Computed values

Q: What does DFT-r2SCAN give for tetragonal Ti5NbPd4 (space group P4/mmm)?
A: The 3d-projected electron count per Ti site in the occupied bands is 2.8, the occupied Ti 3d band centre relative to EF is -1.81 eV, the 4d-projected electron count per Nb site in the occupied bands is 4.5, the occupied Nb 4d band centre relative to EF is -1.44 eV, the 4d-projected electron count per Pd site in the occupied bands is 9.2 and the occupied Pd 4d band centre relative to EF is -4.00 eV.

Q: What does DFT-r2SCAN give for Fe5Ga (space group C2/m)?
A: The PDOS(EF) of iron 3d orbitals per eV per atom of Fe is 0.44, the PDOS(EF) of gallium 4s orbitals per eV per atom of Ga is 0.057 and the PDOS(EF) of gallium 4p orbitals per eV per atom of Ga is 0.22.